Simulation summary

According to DFT-r2SCAN, CaMgPt (space group No. 189) has a mean Bader charge (Ca) of 1.35 e, a mean Bader charge (Mg) of 1.42 e and a mean Bader charge (Pt) of -2.77 e. According to r2SCAN + spin-orbit coupling, NaNb13O33 (space group No. 12) has a valence spin splitting of 0.00 meV, a valence spin splitting coefficient α of 0.00 eV Å, a conduction spin splitting of 0.00 meV and a conduction spin splitting coefficient α of 0.00 eV Å. At the r2SCAN+rVV10 level, AgIn3Sn2Se8 (space group No. 160) shows an interband ε2 (3 eV) of 5.6 and an interband ε2 (5 eV) of 10. According to r2SCAN+rVV10 shifted to the HSE06 gap, Ba2Ca2BiSbS (space group I4mm) has a refractive index at long wavelengths of 2.98, an electronic permittivity of 8.86, a refractive index at 589 nm of 3.83, a birefringence at long wavelengths of 0.176, a birefringence at 589 nm of 0.142 and an onset of direct absorption at 1 per μm of 1.04 eV.